First-principles data

| Compound | Symmetry | Theory | Result |
|---|---|---|---|
| TlCd3C4O12 | #155 | r2SCAN | shortest C–O distance 1.28 Å; shortest Cd–O distance 2.25 Å; shortest Tl–O distance 2.52 Å |
| Ag2PdBa6 | #14 | r2SCAN | shortest Ba–Pd distance 3.11 Å; shortest Ba–Ag distance 3.43 Å |
| ordered Cs0.375Rb0.5Na0.125I | #166 | r2SCAN+rVV10 | shortest Na–I distance 3.50 Å; shortest Rb–I distance 3.60 Å; shortest Cs–I distance 3.76 Å |
| ZnSr2Si2 | #12 | r2SCAN | shortest Si–Si distance 2.37 Å; shortest Zn–Si distance 2.50 Å; shortest Sr–Si distance 3.16 Å |